Computed values

r2SCAN run on HfNb3C4 [P-3m1] finished: root mean square Fermi velocity = 3.51 10⁵ m/s, ωp (E ∥ a) = 3.47 eV, ωp,b = 3.47 eV, intraband plasma frequency for c-axis polarisation = 3.69 eV
r2SCAN run on Mo2O [I41/amd] finished: root mean square Fermi velocity = 4.25 10⁵ m/s
r2SCAN run on HfTi3 [P63/mmc] finished: root mean square Fermi velocity = 3.30 10⁵ m/s, ωp (E ∥ a) = 3.60 eV, ωp,b = 3.60 eV, intraband plasma frequency for c-axis polarisation = 3.60 eV
r2SCAN run on InNb3S6 [P-62m] finished: root mean square Fermi velocity = 3.40 10⁵ m/s
r2SCAN run on SrAu4Zn [P-6m2] finished: root mean square Fermi velocity = 9.04 10⁵ m/s, ωp (E ∥ a) = 5.00 eV, ωp,b = 5.00 eV, intraband plasma frequency for c-axis polarisation = 7.60 eV
r2SCAN run on LiMgHf [P4/nmm] finished: root mean square Fermi velocity = 5.06 10⁵ m/s, ωp (E ∥ a) = 3.99 eV, ωp,b = 3.99 eV, intraband plasma frequency for c-axis polarisation = 2.58 eV
r2SCAN run on alpha-Ta5Si3 [I4/mcm] finished: root mean square Fermi velocity = 5.35 10⁵ m/s, ωp (E ∥ a) = 3.91 eV, ωp,b = 3.91 eV, intraband plasma frequency for c-axis polarisation = 4.02 eV
r2SCAN run on CoAl4 [Cmmm] finished: root mean square Fermi velocity = 7.83 10⁵ m/s, ωp (E ∥ a) = 5.84 eV, ωp,b = 3.62 eV, intraband plasma frequency for c-axis polarisation = 4.31 eV